Calculated properties

PET-MAD-S 1.6 (machine-learned potential) gives LiCdIn2 (F-43m, cubic) an elastic constant C11 of 27.88 GPa, an elastic constant C12 of 47.24 GPa and an elastic constant C44 of 1.46 GPa. PET-OMat-S (machine-learned potential) gives TiVO4 (I-4m2) an elastic constant C11 of 109.3 GPa, an elastic constant C12 of 329.0 GPa, an elastic constant C13 of 128.9 GPa, an elastic constant C33 of 189.2 GPa and an elastic constant C44 of 45.08 GPa.